First-principles data

Q: What does binary-encounter-Bethe (BEB) theory on G0W0 levels//ωB97X-D3(BJ) give for gaseous nacnac (name: the neutral radical of the N,N'-dimethyl-2,4-pentanediiminato ligand) (remark: this method missed its lab check)?
A: The maximum total electron ionization cross section σ_max is 23.5 Å².

Task: estimate the binary-encounter-Bethe (BEB) theory on G0W0 levels//ωB97X-D3(BJ) result for gaseous SiH(NHtBu) (name: (tert-butylamido)hydridosilicon) (remark: this method missed its lab check).
Answer: maximum total electron ionization cross section σ_max 18.2 Å²